Simulation summary

| Compound | Space group | System | Method | Remark | Result | observed |
|---|---|---|---|---|---|---|
| CrTi<sub>6</sub>C<sub>4</sub>Nb | P-6m2 | - | PBEsol | - | spin polarisation near the Fermi level 3.04 % | - |
| CoMn | R-3m | +3.6% shear strain between [11-20] and [0001] | PBEsol | doubtful: the cells may be in different spin or electronic states, so their differences needn't come from the stated change | spin polarisation near the Fermi level -2.61 % | - |
| VLi<sub>8</sub>O<sub>6</sub> | R-3 | - | PBE | doubtful | spin polarisation near the Fermi level 99.66 % | - |
| VMn3O8 | R-3m | +1.5% uniaxial strain along [11-20] | LDA | doubtful: the average over energy may be far from the value at the Fermi level itself, and can even change the other way | spin polarisation near the Fermi level 8.94 % | - |
| FeCo | Fd-3m | - | RPBE | - | spin polarisation near the Fermi level -35.76 %; largest spin moment on one atom 2.442 μB | Fe0.5Co0.5 (alloy): ordered moment = 2.9 μB (for Fe, neutron diffraction) |
| Ce2CuS4 | I4/mmm, tetragonal | - | PBEsol | - | spin polarisation near the Fermi level 94.41 %; largest spin moment on one atom 0.768 μB | - |
| Li4MnCo3O8 | R-3m | -1% biaxial strain in the (0001) plane | PBEsol | doubtful: the average over energy may be far from the value at the Fermi level itself, and can even change the other way | spin polarisation near the Fermi level -64.25 % | - |
| CuNi<sub>2</sub>Rh | Cmmm | - | PBEsol | doubtful | spin polarisation near the Fermi level -14.87 % | - |